Simulation summary

Ga-doped m-Hf₀.₅Zr₀.₅O₂ (P21/c), 6.25 cat% Ga, with 1.56% compensating O vacancies, coherent with the (001) plane of the polar phase at 0% biaxial strain, in its own most stable orientation, one SQS supercell (Hf₁₅Zr₁₅Ga₂O₆₃) / DFT-PBEsol (remark: not checked against measurements) / short lattice constant of the pseudocubic cell: 5.023 angstrom / intermediate-length cell edge in the pseudocubic setting: 5.235 angstrom / largest pseudocubic lattice parameter: 5.272 angstrom
P21/c monoclinic phase of HfO₂ with Al dopants on 6.25% of cation sites and Ta co-dopants on 6.25%, coherent with the (001) plane of the polar phase at 0% biaxial strain, in its own most stable orientation, one SQS supercell (Hf₂₈Al₂Ta₂O₆₄) / DFT-r2SCAN (remark: not checked against measurements) / short lattice constant of the pseudocubic cell: 4.991 angstrom / intermediate-length cell edge in the pseudocubic setting: 5.247 angstrom / largest pseudocubic lattice parameter: 5.256 angstrom
t-phase (P42/nmc) HfO₂ with Si dopants on 6.25% of cation sites and non-charge-compensating vacancies on 1.56% of O sites, zero pressure, one Hf₃₀Si₂O₆₃ SQS / DFT-PBEsol (remark: not checked against measurements; the tetragonal cell is distorted, and is tetragonal only on average) / short lattice constant of the pseudocubic cell: 5.022 angstrom / intermediate-length cell edge in the pseudocubic setting: 5.038 angstrom / largest pseudocubic lattice parameter: 5.171 angstrom
tetragonal P42/nmc phase of HfO₂ with 1.56% of the O sublattice left vacant without charge compensation, in its most stable orientation for a coherent match to the (111) plane of the polar polymorph under 0% biaxial strain, Hf₃₂O₆₃ supercell / DFT-r2SCAN (remark: not checked against measurements) / short lattice constant of the pseudocubic cell: 5.052 angstrom / intermediate-length cell edge in the pseudocubic setting: 5.053 angstrom / largest pseudocubic lattice parameter: 5.201 angstrom
t-phase ZrO₂ (space group P42/nmc) with 12.5 cation% Ga and 12.5 cation% Nb, zero pressure, one Zr₂₄Ga₄Nb₄O₆₄ SQS / DFT-r2SCAN (remark: not checked against measurements; the tetragonal cell is distorted, and is tetragonal only on average) / short lattice constant of the pseudocubic cell: 5.043 angstrom / intermediate-length cell edge in the pseudocubic setting: 5.050 angstrom / largest pseudocubic lattice parameter: 5.309 angstrom
antipolar Pbca-ZrO₂ with 6.25% of the host cations replaced by gallium and 6.25% by niobium, zero pressure, one Zr₂₈Ga₂Nb₂O₆₄ SQS / DFT-r2SCAN (remark: not checked against measurements) / short lattice constant of the pseudocubic cell: 5.017 angstrom / intermediate-length cell edge in the pseudocubic setting: 5.077 angstrom / largest pseudocubic lattice parameter: 5.242 angstrom
antipolar orthorhombic (Pbca) Hf0.5Zr0.5O2 with Y on 6.25% of the cation sites and compensating vacancies on 1.56% of the O sites, clamped to the polar phase's (111) plane at -1% biaxial strain, in its own lowest orientation, one quasi-random Hf15Zr15Y2O63 cell / DFT-r2SCAN (remark: not checked against measurements) / short lattice constant of the pseudocubic cell: 5.027 angstrom / intermediate-length cell edge in the pseudocubic setting: 5.092 angstrom / largest pseudocubic lattice parameter: 5.244 angstrom
monoclinic (P21/c) ZrO2 with Ba on 6.25% of the cation sites and compensating vacancies on 3.12% of the O sites, clamped to the polar phase's (111) plane at +2% biaxial strain, in its own lowest orientation, one quasi-random Zr30Ba2O62 cell / DFT (LDA) (remark: not checked against measurements) / short lattice constant of the pseudocubic cell: 4.946 angstrom / intermediate-length cell edge in the pseudocubic setting: 5.126 angstrom / largest pseudocubic lattice parameter: 5.318 angstrom
monoclinic (P21/c) ZrO2 with Sn on 3.12% of the cation sites and uncompensated vacancies on 1.56% of the O sites, stress-free, one quasi-random Zr31SnO63 cell / DFT (LDA) (remark: not checked against measurements) / short lattice constant of the pseudocubic cell: 5.070 angstrom / intermediate-length cell edge in the pseudocubic setting: 5.193 angstrom / largest pseudocubic lattice parameter: 5.232 angstrom
monoclinic (P21/c) Hf0.5Zr0.5O2 with uncompensated vacancies on 3.12% of the O sites, clamped to the polar phase's (111) plane at +2% biaxial strain, in its own lowest orientation, one quasi-random Hf16Zr16O62 cell / r2SCAN+rVV10 (remark: not checked against measurements) / short lattice constant of the pseudocubic cell: 4.948 angstrom / intermediate-length cell edge in the pseudocubic setting: 5.100 angstrom / largest pseudocubic lattice parameter: 5.319 angstrom
orthorhombic antipolar Hf₀.₅Zr₀.₅O₂ (space group No. 61, Pbca) containing calcium on 3.12% of its cation sites and charge-balancing oxygen vacancies on 1.56% of its O sites, coherent with the (111) plane of the polar phase at +3% biaxial strain, in its own most stable orientation, one SQS supercell (Zr₁₆Hf₁₅CaO₆₃) / r2SCAN+rVV10 (remark: not checked against measurements) / short lattice constant of the pseudocubic cell: 5.102 angstrom / intermediate-length cell edge in the pseudocubic setting: 5.140 angstrom / largest pseudocubic lattice parameter: 5.316 angstrom
monoclinic (P21/c) Hf0.5Zr0.5O2 with Nb on 6.25% of the cation sites and N on 3.12% of the anion sites, stress-free, one quasi-random Hf15Zr15Nb2O62N2 cell / DFT (LDA) (remark: not checked against measurements) / short lattice constant of the pseudocubic cell: 5.063 angstrom / intermediate-length cell edge in the pseudocubic setting: 5.146 angstrom / largest pseudocubic lattice parameter: 5.236 angstrom